We ran r2SCAN+U on FeS2O6 (space group P-1) and found that its electron band mass is 8.30 m0.
When Rb4BaPu3O12 (space group Im-3m) is calculated with DFT-r2SCAN, the electron band mass is 3.40 m0.
When K2U3O8(TeO3)2 (space group P-1) is calculated with DFT-r2SCAN, the electron band mass is 37.00 m0.
When MnZrS4 (space group P2/m) is calculated with r2SCAN+rVV10, the electron band mass is 1.10 m0.
We ran DFT-r2SCAN on BiAl2S4 (space group P4/nnc) and found that its electron band mass is 2.80 m0.
We ran DFT-r2SCAN on LiAm3TaO6 (space group R-3c) and found that its electron band mass is 1.40 m0.
When Tb2TiO5 (space group Pnma) is calculated with DFT-r2SCAN, the electron band mass is 2.50 m0.
We ran r2SCAN+rVV10 on C3H6N4O5 (space group P2_1/c) and found that its electron band mass is 8.90 m0.